We ran r2SCAN ΔSCF on r2SCAN+rVV10 geometries on an O atom (in C4H10AlO4; bonded to 2 O) of the adsorbed product of the step O-AlMe(OiPr)* + O3 → O-Al(OiPr)(OOOMe)* (earlier: AlMe2(OiPr) monomer binds at O-H and loses Me as CH4) on hydroxyl-covered (0001) face of alpha-Al2O3 bearing 15.3 bridged OH groups per square nanometre (coverage 0.73 per nm²) (remark: not checked against measurements; the product may have lower forms; less sure, as electrons probably drifted into a level that the hole pulls down) and found that its core-level O 1s binding-energy shift (relative to O bonded to 2 O in gaseous O3) is -8.60 eV and its final-state (screening) part of the O 1s shift (relative to O bonded to 2 O in gaseous O3) is -2.39 eV. We ran PBEsol ΔSCF on HSE06 geometries on an O atom (bonded to 2 Si at 1.65 to 1.66 Å with an angle of 160°; 2.7 Å from the defect's centre; 2.4 Å into the amorphous SiO2 from the Si0.75Ge0.25/SiO2 interface at the channel's upper face) at a Si dangling bond (backed by one Ge, one O and one Si) with added OH (charge 0; 0.2 Å into the amorphous SiO2 from the Si0.75Ge0.25/SiO2 interface at the channel's upper face) in a stack of HfO2/SiO2 gate stack on Si0.75Ge0.25(001) biaxially strained to Si (remark: atoms' shifts narrowly missed their lab check; one small model of the interface; the alloy is an ordered stand-in) and found that its core-level O 1s binding-energy shift (relative to the mean line inside the amorphous SiO2 on the channel's upper face without the defect) is 0.32 eV, its initial-state part of the O 1s shift (relative to the mean line inside the amorphous SiO2 on the channel's upper face without the defect) is 0.47 eV and its final-state (screening) part of the O 1s shift (relative to the mean line inside the amorphous SiO2 on the channel's upper face without the defect) is -0.15 eV. We ran PBEsol ΔSCF on r2SCAN geometries on the V_{O}–Ti_{Hf} pair in zircon-type HfSiO4 (charge 0, atom: O with 1 Si at 1.66 Å, 1 Ti at 2.06 Å and 1 Hf at 2.22 Å, 2.1 Å from the defect) (remark: such values missed their lab check) and found that its core-level O 1s binding-energy shift (relative to the perfect crystal) is 0.04 eV. We ran HSE06 ΔSCF on r2SCAN geometries on an O atom (neighbours In at 2.00 Å (which has 5 O), In at 2.09 Å (5 O), In at 2.13 Å (6 O)) in amorphous indium-gallium oxide (2:1 In:Ga) (defect-free, quenched sample 7) (remark: not checked against measurements; a learned potential made the glass) and found that its core-level O 1s binding-energy shift (relative to its element's mean in the defect-free film) is -0.56 eV. We ran r2SCAN ΔSCF on HSE06 geometries on an O atom (bonded to 3 Al at 1.83 to 1.93 Å; 4.7 Å from the defect's centre; 4.0 Å into the amorphous Al2O3 from the interface) at an O vacancy (charge +2; 0.4 Å into the amorphous Al2O3 from the interface) in a stack of a-Al2O3/a-In3GaZn2O8 stack (remark: atoms' shifts narrowly missed their lab check; one small model of the interface; includes a wider rearrangement of the stack; not converged with the cell's size) and found that its core-level O 1s binding-energy shift (relative to the same atom without the defect) is 1.45 eV. When an O atom (bonded to C and Hf, and to Ti of the surface; one of 3 alike) of intact adsorbed Hf(OMe)4 on hydroxylated anatase TiO2(001) slab with 4.7 terminally bound OH per nm² of surface (coverage 0.78 per nm²) is calculated with HSE06 ΔSCF on r2SCAN+rVV10 geometries (remark: not checked against measurements; the real surface's full reconstruction is left out), the core-level O 1s binding-energy shift (relative to O bonded to C and Hf in gaseous Hf(OMe)4) is 0.41 eV. When an O atom (neighbours Ga at 1.88 Å (which has 4 O), Ga at 1.89 Å (5 O), Ga at 1.92 Å (4 O); 2.36 Å from the defect) at interstitial H (charge -1; as H on metal; nearest metals Ga at 1.7 Å, Ga at 2.0 Å, In at 3.1 Å, In at 3.1 Å and In at 3.3 Å) in amorphous In-Ga oxide (In:Ga = 1:1) is calculated with LAK ΔSCF on r2SCAN geometries (remark: not checked against measurements; a learned potential made the glass; usually not the lowest form at this charge; without the cell's charged background, about 0.2 eV higher per unit of positive charge), the core-level O 1s binding-energy shift (relative to its element's mean in the defect-free film) is 0.36 eV. When an O atom (neighbours Ga at 1.88 Å (which has 4 O), Zn at 1.99 Å (4 O), Zn at 2.08 Å (5 O), Zn at 2.20 Å (4 O); 2.79 Å from the defect) at an O vacancy (charge 0; the missing O was bonded to 2 In and 2 Zn; nearest metals Zn at 1.4 Å, In at 1.8 Å, Zn at 2.3 Å, In at 3.1 Å and Zn at 3.2 Å) in amorphous In-Ga-Zn-O (In:Ga:Zn = 1:3:2) is calculated with HSE06 ΔSCF on r2SCAN geometries (remark: not checked against measurements; a learned potential made the glass), the core-level O 1s binding-energy shift (relative to its element's mean in the defect-free film) is 0.14 eV. When the O atom (of those within 4 Å) whose 1s level changes most at an O vacancy holding one H (charge +1) in am-In2O3 is calculated with HSE06 ΔSCF on r2SCAN geometries (remark: not checked against measurements; a learned potential made the glass; without the cell's charged background, about 0.2 eV higher per unit of positive charge; some sites include a lasting rearrangement of the glass), the core-level O 1s binding-energy shift (relative to its element's mean in the defect-free film, mean over 21 sites) is 0.07 eV, the core-level O 1s binding-energy shift (relative to its element's mean in the defect-free film, lowest of 21 sites) is -0.42 eV, the core-level O 1s binding-energy shift (relative to its element's mean in the defect-free film, highest of 21 sites) is 0.76 eV, the core-level O 1s binding-energy shift (relative to its element's mean in the defect-free film, mean over the 10 sites where it's bonded to 3 In) is -0.09 eV and the core-level O 1s binding-energy shift (relative to its element's mean in the defect-free film, mean over the 11 sites where it's bonded to 4 In) is 0.20 eV. When an O atom (in C5H12CuNO; bonded to C and Cu; accepting an H bond from O) of the adsorbed product of the step O-H* + Cu(dmap)2 → O-Cu(dmap)* + Hdmap (dmap = 1-dimethylamino-2-propoxo) on α-cristobalite SiO2(101) with 4.9 Q³ silanols/nm² (coverage 0.61 per nm²) is calculated with r2SCAN ΔSCF on r2SCAN+rVV10 geometries (remark: not checked against measurements; the product may have lower forms), the core-level O 1s binding-energy shift (relative to O bonded to 2 H in gaseous H2O) is -2.85 eV, the initial-state part of the O 1s shift (relative to O bonded to 2 H in gaseous H2O) is 0.43 eV and the final-state (screening) part of the O 1s shift (relative to O bonded to 2 H in gaseous H2O) is -3.28 eV. We ran HSE06 ΔSCF on r2SCAN geometries on the Si_{Zr}–Ge_{Zr} pair in monoclinic ZrO2 (P2_1/c, no. 14) (charge -2, atom: O with 1 Si at 1.62 Å and 1 Zr at 2.23 Å, 1.6 Å from the defect) (remark: such values missed their lab check) and found that its core-level O 1s binding-energy shift (relative to the same site in the perfect crystal) is -0.06 eV and its core-level O 1s binding-energy shift (relative to the mean over O's sites in the perfect crystal) is -0.31 eV. When the B_{Be}–B_{Be} pair in wurtzite BeO (P6_3mc, no. 186) (charge 0, atom: O with 1 B at 1.40 Å and 2 Be at 1.57 to 1.58 Å, 1.4 Å from the defect) is calculated with PBEsol ΔSCF on r2SCAN geometries (remark: such values missed their lab check), the core-level O 1s binding-energy shift (relative to the perfect crystal) is -0.66 eV.